Crystal	Case	Method	Remark	Result
Si3H8(a) → SiH3SiH2(a) + SiH3(a) on Si-terminated Mo3Si(110) with 3.7 adsorbed PF3 per nm²	lateral cell area: 1.35 nm²	harmonic transition-state theory on RPBE//rev-vdW-DF2	the layer rearranges into a higher form than its reference, and a lower one may exist	log10 of the reverse reaction rate per site in s⁻¹ at unit coverages and 300 °C -3.1; log10 of the reactive sticking coefficient at 300 °C, neglecting site blocking by the layer -22.6
Si2H6* → SiH3SiH2* + H* on Cl-precovered, Si-terminated NiSi2(111) (9.5 Cl/nm²)	lateral cell area: 1.15 nm²	harmonic transition-state theory on RPBE//rev-vdW-DF2	the surface itself rearranges; the layer rearranges into a higher form than its reference, and a lower one may exist	log10 of the reverse reaction rate per site in s⁻¹ at unit coverages and 300 °C 6.1; log10 of the reactive sticking coefficient at 300 °C, neglecting site blocking by the layer -27.2
surface reaction SiH2I2_ad → SiH2I_ad + I_ad on Si-terminated MoSi2(112) (tetragonal phase) in the presence of 19.4 coadsorbed Mo per nm²	lateral cell area: 1.24 nm²	harmonic transition-state theory on optB88-vdW//rev-vdW-DF2	the same calculation in rev-vdW-DF2 missed its lab check on clean surfaces' barriers; the surface itself rearranges; the layer rearranges into a lower form than its reference; an adsorbed state may be short-lived; the path may rise further; only an estimate, as no saddle converged; may be too fast, as any rise to the separated fragments isn't counted; a reactant or product has no intact minimum; further bonds break past the saddle	log10 of the reverse reaction rate per site in s⁻¹ at unit coverages and 300 °C -19.5
the reaction Ti(CH3)Cl2* → Ti(CH3)Cl* + Cl* on Si-terminated C49-TiSi2(021) (axes a < c < b)	-	harmonic transition-state theory on r2SCAN+rVV10//rev-vdW-DF2	the same calculation in rev-vdW-DF2 missed its lab check on barriers; the saddle has no imaginary mode on a rigid slab; the barrier may be far too high, as the path may not begin at the reactant's lowest pose; the saddle is mainly another motion than the bond's breaking	log10 of the reverse reaction rate per site in s⁻¹ at unit coverages and 300 °C 2.9
decomposition of surface-bound SiH4 to surface-bound SiH3 and H on Ru(0001) with 11.8 coadsorbed F atoms per nm²	lateral cell area: 1.02 nm²	harmonic transition-state theory on r2SCAN+rVV10//rev-vdW-DF2	the same calculation in rev-vdW-DF2 missed its lab check on clean surfaces' barriers; an adsorbed state may be short-lived; the barrier may be too high, as the path starts above the reactants' lowest state; the layer rearranges into a higher form than its reference, and a lower one may exist; a lower path, on which other bonds change too, may exist; the barrier may be too low, as DFT didn't follow the whole path	log10 of the reverse reaction rate per site in s⁻¹ at unit coverages and 300 °C 9.9
reaction Al(CH3CH(CH2)CH3)2(iPr-amd)* → Al(CH3CH(CH2)CH3)2* + iPr-amd* on Al/Cu-terminated η2-CuAl(001) (axes b < c < a)	iPr-amd: N,N'-diisopropylacetamidinate	harmonic transition-state theory on rev-vdW-DF2	this method missed its lab check on barriers; no saddle, as the path falls straight to the products	log10 of the reverse reaction rate per site in s⁻¹ at unit coverages and 300 °C 5.7; log10 of the fraction of gas-phase collisions with the surface that lead to reaction at 300 °C 0.0
fragmentation of surface-bound Mo(C6H6)2(NH3) into surface-bound Mo(C6H6)(NH3) and C6H6 on the (001) face of beta-Mo2N terminated by molybdenum and nitrogen	-	harmonic transition-state theory on optB88-vdW//rev-vdW-DF2	the same calculation in rev-vdW-DF2 missed its lab check on barriers; an adsorbate's ring lies on the surface, and has nearly left its metal; close to its periodic image, so may depend on the cell's size	log10 of the reverse reaction rate per site in s⁻¹ at unit coverages and 300 °C 3.1
cleavage of Si3H8* into SiH3SiH2SiH2* + H* on a CoSi2(111) slab terminated by Si and pre-covered by 0.7 iPr-dad per nm²	1.49 nm² cell, iPr-dad: 1,4-diisopropyl-1,4-diazabutadiene	harmonic transition-state theory on r2SCAN+rVV10//rev-vdW-DF2	the same calculation in rev-vdW-DF2 missed its lab check on clean surfaces' barriers; an adsorbed state may be short-lived	log10 of the reverse reaction rate per site in s⁻¹ at unit coverages and 300 °C -1.3
surface reaction Si2H6(ads) → 2 SiH3(ads) on Ni/Si-terminated NiSi(111) with 8.6 CO per nm² coadsorbed	lateral cell area: 1.16 nm²	harmonic transition-state theory on rev-vdW-DF2	this method missed its lab check on clean surfaces' barriers; the surface itself rearranges; the layer rearranges into a higher form than its reference, and a lower one may exist; the saddle has no imaginary mode on a rigid slab; DFT didn't follow the whole path	log10 of the reverse reaction rate per site in s⁻¹ at unit coverages and 300 °C -10.6
the reaction Al(CH3)3* → Al(CH3)2* + CH3* on Al/Rh-terminated RhAl(110) precovered with 7.9 CH3 per nm²	1.01 nm² cell	harmonic transition-state theory on RPBE//rev-vdW-DF2	the barrier may be too high, as the path starts above the reactants' lowest state	log10 of the reverse reaction rate per site in s⁻¹ at unit coverages and 300 °C 9.7; log10 of the reactive sticking coefficient at 300 °C, neglecting site blocking by the layer -36.0
reaction AlH2(Cp)* → AlH(Cp)* + H* on Al-terminated Ni2Al3(10-11)	-	harmonic transition-state theory on rev-vdW-DF2	this method missed its lab check on barriers	log10 of the reverse reaction rate per site in s⁻¹ at unit coverages and 300 °C 8.6; log10 of the fraction of gas-phase collisions with the surface that lead to reaction at 300 °C 0.0
decomposition of SiHCl3* to SiHCl2* + Cl* on the Co/Si termination of CoSi(100) in the presence of preadsorbed cobalt (20.5 atoms/nm²)	lateral cell area: 1.17 nm²	harmonic transition-state theory on optB88-vdW//rev-vdW-DF2	the same calculation in rev-vdW-DF2 missed its lab check on clean surfaces' barriers; an adsorbed state may be short-lived; further bonds break past the saddle	log10 of the reverse reaction rate per site in s⁻¹ at unit coverages and 300 °C -9.2
reaction CH3C(C)C(C)CH3* → 2 CH3CC* on Ru/Si-terminated CsCl-type RuSi(110) precovered with 14.4 Si per nm²	lateral cell area: 0.97 nm²	harmonic transition-state theory on RPBE//rev-vdW-DF2	the surface itself rearranges; the barrier may be too low, as DFT didn't follow the whole path	log10 of the reverse reaction rate per site in s⁻¹ at unit coverages and 300 °C 4.7
the reaction SiHI2* → SiHI* + I* on Si-terminated HfSi(210) (axes b < c < a)	-	harmonic transition-state theory on rev-vdW-DF2	this method missed its lab check on barriers	log10 of the reverse reaction rate per site in s⁻¹ at unit coverages and 300 °C 9.4
*NH2 + *O → *NH + *OH on Ir(100)	-	harmonic transition-state theory on RPBE//rev-vdW-DF2	-	log10 of the reverse reaction rate per site in s⁻¹ at unit coverages and 300 °C 11.6
the reaction Si2H6* → SiH3SiH2* + H* on Si-terminated NbSi2(10-12) precovered with 13.7 Si per nm²	1.53 nm² cell	harmonic transition-state theory on RPBE//rev-vdW-DF2	the layer has a lower arrangement that the search missed	log10 of the reverse reaction rate per site in s⁻¹ at unit coverages and 300 °C -2.1; log10 of the fraction of gas-phase collisions with the surface that lead to reaction at 300 °C -12.4
step AlH(CH3)2* → Al(CH3)2* + H* on Cp-precovered NiAl(110) (Al/Ni termination, 3.7 Cp nm⁻²)	lateral cell area: 1.64 nm²	harmonic transition-state theory on rev-vdW-DF2	this method missed its lab check on clean surfaces' barriers; an adsorbed state may be short-lived; the layer rearranges into a higher form than its reference, and a lower one may exist	log10 of the reverse reaction rate per site in s⁻¹ at unit coverages and 300 °C 11.0
the reaction BHF2* → BF2* + H* on Rh(111)	-	harmonic transition-state theory on optB88-vdW//rev-vdW-DF2	the same calculation in rev-vdW-DF2 missed its lab check on barriers; no saddle, as the path falls straight to the products; a reactant or product has no intact minimum	log10 of the reverse reaction rate per site in s⁻¹ at unit coverages and 300 °C 5.2
reaction Ru(C6H6)(chd)* → Ru(cyclo[CH2CHCHCHCHCH])(C6H6)* + H* on Al/Ru-terminated RuAl(110)	chd: 1,3-cyclohexadiene	harmonic transition-state theory on rev-vdW-DF2	this method missed its lab check on barriers; an adsorbate's ring lies on the surface, and has nearly left its metal; the barrier may be too low, as DFT didn't follow the whole path	log10 of the reverse reaction rate per site in s⁻¹ at unit coverages and 300 °C -8.7
the reaction Hf(CH3)2Cp2* → Hf(CH2)(CH3)Cp2* + H* on Hf/N-terminated HfN(100)	-	harmonic transition-state theory on optB88-vdW//rev-vdW-DF2	the same calculation in rev-vdW-DF2 missed its lab check on barriers; the barrier may be too low, as DFT didn't follow the whole path	log10 of the reverse reaction rate per site in s⁻¹ at unit coverages and 300 °C -2.5; log10 of the fraction of gas-phase collisions with the surface that lead to reaction at 300 °C -4.2
elementary step *Al(CH3)2 + *PtF6 → *Al(CH3)2F + *PtF5 on the Pt(111) surface	-	harmonic transition-state theory on optB88-vdW//rev-vdW-DF2	the same calculation in rev-vdW-DF2 missed its lab check on barriers; a bond is so stretched that an adsorbate may be little more than its pieces; only an estimate, as no saddle converged; a reactant or product has no intact minimum	log10 of the reverse reaction rate per site in s⁻¹ at unit coverages and 300 °C -0.9
the reaction Si3H8* → SiH3SiHSiH3* + H* on Si-terminated tetragonal WSi2(112) precovered with 12.9 O per nm²	1.24 nm² cell	harmonic transition-state theory on r2SCAN+rVV10//rev-vdW-DF2	the same calculation in rev-vdW-DF2 missed its lab check on clean surfaces' barriers; the surface itself rearranges; may include a further rebuilding of the surface	log10 of the reverse reaction rate per site in s⁻¹ at unit coverages and 300 °C -1.1; log10 of the reactive sticking coefficient at 300 °C, neglecting site blocking by the layer -9.0
SiH3CH3* → SiH2CH3* + H* on the Ni-terminated (100) surface of δ-Ni2Si (b < a < c setting) with 2.9 PF3/nm² preadsorbed	lateral cell area: 1.05 nm²	harmonic transition-state theory on r2SCAN+rVV10//rev-vdW-DF2	the same calculation in rev-vdW-DF2 missed its lab check on clean surfaces' barriers; the layer rearranges into a higher form than its reference, and a lower one may exist	log10 of the reverse reaction rate per site in s⁻¹ at unit coverages and 300 °C 6.0; log10 of the reactive sticking coefficient at 300 °C, neglecting site blocking by the layer 0.0
decomposition of surface-bound N2H4 to surface-bound NH2NH and H on Mo(110) with 12.5 coadsorbed CO per nm²	lateral cell area: 1.12 nm²	harmonic transition-state theory on RPBE//rev-vdW-DF2	-	log10 of the reverse reaction rate per site in s⁻¹ at unit coverages and 300 °C -1.1